Within r²SCAN+rVV10//rev-vdW-DF2, the reaction CH3CH2I* → CH3CHI* + H* on Ru(0001) precovered with 1.3 DMPD per nm² (1.59 nm² cell, dmpd: 2,4-dimethylpentadienyl) (remark: the same calculation in rev-vdW-DF2 missed its lab check on clean surfaces' barriers; any barrier to entering the layer is left out; only an estimate, as no saddle converged; further bonds break past the saddle) is found to have an E_TS relative to the gas-phase reactant of -0.58 eV. Within r²SCAN+rVV10//rev-vdW-DF2, the reaction Mo(PhEt)2* → Mo(PhEt)* + PhEt* on Mo(110) precovered with 1.1 PhEt per nm² (1.75 nm² cell, PhEt: ethylbenzene) (remark: the same calculation in rev-vdW-DF2 missed its lab check on clean surfaces' barriers; any barrier to entering the layer is left out; only an estimate, as no saddle converged) is found to have an E_TS relative to the gas-phase reactant of -1.13 eV. Within rev-vdW-DF2, the cleavage of (CH3)2NNH2* into CH3N(CH2)NH2* and H* on the (111) face of rhodium predosed with 2.5 Me-amd per square nanometre (1.57 nm² cell, Me-amd: N,N'-dimethylacetamidinate) (remark: this method missed its lab check on clean surfaces' barriers; any barrier to entering the layer is left out) is found to have an E_TS relative to the gas-phase reactant of -0.38 eV.